Simulation summary

1. otherwise chlorine-covered, 2×1-reconstructed (001) surface of silicon, reaction SiH3Cl(g) → SiH3* + Cl* (dissociative adsorption) at the two atoms of one dimer (bare Si and bare Si), 2.36 nm² supercell: r²SCAN+rVV10 (remark: not checked against measurements) binding energy of the reactant to the surface (negative if bound) -0.68 eV, final-state energy referenced to the separated reactants -2.42 eV
2. α-cristobalite SiO2(101) with 4.9 single silanols per nm², etch step (*O)2(*S)SiF + HF(g) → (*O)(*S)SiF2 + *OH (HF breaking the Si-O back bond; S in place of one of the site's O neighbours), 1.63 nm² cell: rev-vdW-DF2//r²SCAN+rVV10 (remark: not checked against measurements) adsorption energy E_ads prior to reaction, with negative values for exothermic adsorption -0.66 eV, energy of reaction, separated reactants to product 0.14 eV, reaction energy relative to the separated reactants, at the most favorable site found -0.26 eV
3. Si0.5Ge0.5(100)-(2×1), with one H on each dimer atom, etch step (*Ge)2(*GeH)SiF + HF(g) → (*Ge)2SiF2 + *GeH2 (HF breaking the Si-Ge dimer bond), at a site where one Si atom starts bonded to F at 1.61, Ge at 2.38, Ge at 2.39, Ge at 2.45 Å, 1.22 nm² cell: rev-vdW-DF2//r²SCAN+rVV10 (remark: not checked against measurements; one random arrangement of the alloy) adsorption energy E_ads prior to reaction, with negative values for exothermic adsorption -0.27 eV, energy of reaction, separated reactants to product -1.29 eV
4. clean GaAs(001) with the β2(2×4) reconstruction, reaction H2(g) → H* + H* (dissociative adsorption) at the two atoms of one dimer (bare As and bare As), upper dimer, 2.55 nm² supercell: HSE06-D3(BJ)//r²SCAN+rVV10 (remark: not checked against measurements) E_ads of the unreacted molecule (negative = bound) -0.12 eV, product energy referenced to the separated reactants 0.99 eV
5. otherwise hydrogen-terminated Ge(001) 2x1 surface, reaction AsH2C(CH3)3(g) → AsHC(CH3)3* + H* (dissociative adsorption) at the two atoms of one dimer (bare Ge and bare Ge), 2.56 nm² surface cell: r²SCAN+rVV10 (remark: not checked against measurements) E_ads of the unreacted molecule (negative = bound) -1.21 eV, product energy referenced to the separated reactants -2.09 eV
6. a-Si2N2O slab carrying 1.7 NH2, 3.4 OH and 3.4 NH per nm² of surface, etch step (*NH)(*O)SiF2 + H2O(g) → (*O)SiF2(OH) + *NH2 (H2O breaking the Si-N back bond; once the site has reacted with 1 HF), at the Si that starts bonded to F at 1.58, F at 1.60, O at 1.62 and N at 1.68 Å, whose 1.68 Å bond breaks, 1.18 nm² cell: RPBE//r²SCAN+rVV10 (remark: not checked against measurements; one patch of a glass that a learned potential made; one site of one small amorphous model; the surface is metastable, as it has a lower form) adsorption energy ΔE_ads of the unreacted species (more negative = more strongly bound) -0.18 eV, reaction energy at the most favourable site found (product relative to separated reactants) 1.09 eV
7. β-Si3N4(0001) surface with 6.0 NH2/nm² and 6.0 NH/nm², reaction N-H* + Hf(NEtMe)4 → N-Hf(NEtMe)3* + HNEtMe (first ligand exchange), 1.50 nm² surface cell: r²SCAN+rVV10 (remark: not checked against measurements) E_ads of the unreacted molecule (negative = bound) -0.98 eV, reaction energy with both reactants and products at infinite separation -0.58 eV, reaction energy ΔE, separated reactants → separated products, at the most favorable site found -0.71 eV, reaction energy to the adsorbed product state, referenced to the separated reactants, before desorption -0.49 eV
8. hydroxylated monoclinic HfO2(-111) surface with terminal and bridging OH densities of 2.3 and 2.3 nm⁻², respectively, reaction O-MoCl4* + H2O → O-MoCl3(OH)* + HCl (co-reactant's ligand exchange; following O-H* + MoCl5 → O-MoCl4* + HCl; the grafted Mo is bonded to two O of the surface), 1.31 nm² surface cell: RPBE//r²SCAN+rVV10 (remark: not checked against measurements) E_ads of the unreacted molecule (negative = bound) -0.83 eV, reaction energy with both reactants and products at infinite separation 0.40 eV, reaction energy ΔE, separated reactants → separated products, at the most favorable site found -0.08 eV, reaction energy to the adsorbed product state, referenced to the separated reactants, before desorption 0.31 eV, energy needed to release the adsorbed product into the gas phase 0.08 eV
9. clean (110)-oriented InP surface, reaction Zn(CH3)2(g) → ZnCH3* + CH3* (dissociative adsorption; ZnCH3 goes to the P atom and CH3 to the In atom) at two top atoms that surface each other across a trough (bare In and bare P), 1.47 nm² surface cell: HSE06-D3(BJ)//r²SCAN+rVV10 (remark: not checked against measurements) E_ads of the unreacted molecule (negative = bound) -1.05 eV, product energy referenced to the separated reactants -1.01 eV
10. α-phase Al2O3(0001) surface after hydroxylation, with an areal density of bridging OH of 15.3 nm⁻², reaction OH* + MeSO3H → O3SMe* + H2O (surface group's replacement), 1.37 nm² surface cell: r²SCAN+rVV10 (remark: not checked against measurements) E_ads of the unreacted molecule (negative = bound) -1.03 eV, reaction energy with both reactants and products at infinite separation -0.69 eV
11. H-covered 4H-SiC(000-1) with bilayer steps, reaction NH3(g) + H* → NH2* + H2(g) (exchange with a surface group; the two bonds swap partners) at a surface Si atom at a step's edge, 2.62 nm² cell: RPBE//r²SCAN+rVV10 (remark: not checked against measurements) E_ads of the unreacted molecule (negative = bound) 0.03 eV, reaction energy with both reactants and products at infinite separation 0.00 eV, reaction energy to the adsorbed product state, referenced to the separated reactants, before desorption 0.03 eV, energy needed to release the adsorbed product into the gas phase -0.03 eV